First-principles data

TiN/o-HfO2/TiN stack in short circuit ((001)-oriented Pca2_1 film, Ti-terminated (111) electrodes), 8 cation planes thick, rock-salt TiN strained to fit the film, abrupt single-domain model, polarization counted from cubic fluorite, with 1/2 O added and 1/2 H added for each outermost cation at its top interface, polarized away from the top interface by r²SCAN+rVV10 (remark: the same calculation in HSE06 missed its lab check) → electron barrier (interface that the polarization points away from) 1.10 eV, electron barrier (interface that the polarization points toward) 1.26 eV, hole barrier (interface that the polarization points away from) 3.87 eV, hole barrier (interface that the polarization points toward) 3.72 eV
gaseous BF(OH2), name: aquafluoroboron by binary-encounter-Bethe (BEB) theory on Hartree-Fock orbitals with an ωB97M-V threshold (remark: this method missed its lab check) → peak total electron-impact ionization cross section 5.03 Å²
Ca-doped polar orthorhombic ZrO2 (Pca2₁) with Ca on 6.25% of cation sites and charge-compensating vacancies on 3.12% of O sites, film orientation (111), biaxial strain 0%, alloy model: one Zr30Ca2O62 SQS, domain state: single, tensor axes: 1 = long axis, 3 = P direction from the fluorite reference by r²SCAN+rVV10 (remark: the polar phase is strongly distorted) → clamped-ion piezoelectric constant e33 0.43 C/m², internal-strain part of the piezoelectric constant e33 -0.07 C/m², clamped-ion elastic constant C33 437 GPa
low quartz (SiO2), complex of B on the Si site and Mg on the Si site, most stable geometry for each charge state by r²SCAN (remark: not checked against measurements) → relaxation volume (charge -2, Fermi level at the valence band top) 5.1 Å³, relaxation volume (charge -2, Fermi level at the conduction band bottom) -24.7 Å³
a 6-atom Nb cluster on Mo(110), lowest flat-lying form by r²SCAN+rVV10 → shortest Nb-Nb distance within the cluster 2.70 Å, shortest distance to a surface Mo atom 2.52 Å, net Bader charge on the cluster 1.02 e, net Hirshfeld spin moment on the cluster 0.0 μB, adhesion energy against the free cluster frozen in this shape (positive if bound) 24.91 eV
amorphous In-Ga oxide (In:Ga = 3:1), In atom (bonded to 6 O; 3.74 Å from the defect) at interstitial H (charge +1; as a hydroxyl; nearest metals Ga at 2.4 Å, In at 2.6 Å, In at 2.7 Å, In at 3.4 Å and In at 3.6 Å) by LAK on r²SCAN geometries (remark: such values missed their lab check, which had only other elements; a learned potential made the glass) → quadrupole coupling C_Q of ¹¹⁵In -220 MHz
WCl5* → WCl4* + Cl* on I-precovered, Si-terminated tetragonal WSi2(112) (5.6 I/nm²), A = 1.24 nm² by rev-vdW-DF2 (remark: this method missed its lab check on clean surfaces' barriers; the layer has a lower arrangement that the search missed; the surface itself rearranges; the layer rearranges into a higher form than its reference, and a lower one may exist; may include a further rebuilding of the surface; any barrier to entering the layer is left out) → energy of the transition state relative to the gas-phase reactant -0.30 eV
gaseous GeH2(OH)2, name: dihydroxygermane by G0W0@ωB97X-D3(BJ)//ωB97X-D3(BJ) → binding energy of occupied level 1 (counted from the highest, with levels of like energy grouped) 11.7 eV, binding energy of occupied level 2 (counted from the highest, with levels of like energy grouped) 12.0 eV, binding energy of occupied level 3 (counted from the highest, with levels of like energy grouped) 12.2 eV, binding energy of occupied level 4 (counted from the highest, with levels of like energy grouped) 13.7 eV, binding energy of occupied level 5 (counted from the highest, with levels of like energy grouped) 13.9 eV, binding energy of occupied level 6 (counted from the highest, with levels of like energy grouped) 15.4 eV